First-principles data

Compound & Case & Theory & Remark & Ni 2p3/2 binding energy (referenced to the Fermi level, calibrated to one measured line) [eV] \\
\hline
clean (111) surface of nickel & surface Ni atom (bonded to 9 Ni, and to Cl of the adsorbate; level with the adsorbate-free surface's top heavy atom; one of 3 alike) beside reacted MoO2Cl2 (split into ClMoO2 (on Ni) and Cl (on Ni)), 1.20 nm⁻² coverage & PBEsol ΔSCF on r2SCAN+rVV10 geometries & its lab check passed, but had no case like this; its calibration, in a metal, may not carry over; other products may be lower; about the mean of a spin-split line & 851.87 \\
bare NiSi(010), in the setting Pnma, whose b is the shortest axis & surface Ni atom (bonded to 4 Si, and to C of the adsorbate; 0.1 Å above the adsorbate-free surface's top heavy atom) beside intact adsorbed CpH, coverage 0.89 per nm² & r2SCAN ΔSCF on r2SCAN+rVV10 geometries & its lab check passed, but had no case like this; the thin slab distorts; the surface is metastable, as it has a lower form; its calibration, in a metal, may not carry over & 852.92 \\